DFT results

Compound & Space group & System & Theory & Remark & Result \\
\hline
PbSnTe$_{2}$ & #2 & atomic ordering with C2/m symmetry & N12 & doubtful: it includes the strain energy of another functional's geometry & energy difference ΔE with respect to the Amm2 ordered configuration 0.635 meV per atom \\
MoCoGaC & #164 & - & AM05 & doubtful: it includes the strain energy of another functional's geometry & formation energy from the elements -0.13 eV per atom \\
CrIrGa & #156 & - & PBEsol+DMFT & - & long-time d-shell moment in the paramagnet (maximum over sites) 3.407 μ_B; largest equal-time local magnetic moment of any d shell 3.656 μ_B \\
RbLiTeBr$_{4}$Cl$_{2}$ & #5 & - & DFT-PBEsol & without LO-TO splitting & ω$_{max}$(Γ) 285 cm-1 \\
P$_{4}$SeO$_{7}$ & #2 & at p = 4 GPa & HSE06+D3(BJ) & - & computed smallest direct gap 4.075 eV \\
Ba2SnAsBi & Cmc21 & - & MACE-MPA-0 (machine-learned potential) & - & lowest optical phonon frequency at Γ (imaginary shown as negative) 34.03 cm-1 \\
NbRhCo$_{4}$ & #216 & ++−− spin pattern & DFT (LDA) & - & net magnetization 0.00 μB/atom \\
Fe$_{7}$Ni$_{2}$ & #164 & - & DFT-PBEsol & - & electronic DOS in a window of about ±0.2 eV centered on the Fermi energy 1.155 states/eV per atom; spin polarisation in the vicinity of the Fermi level -65.52 %; largest on-site spin moment 2.611 μ_B; magnetocrystalline anisotropy energy (positive for an easy axis) -0.016 meV per atom; magneto-crystalline anisotropy energy (MAE) per volume (positive values favour an easy axis) -0.236 MJ/m³; M$_{orb}$ for the most magnetic atomic species 0.046 μ_B \\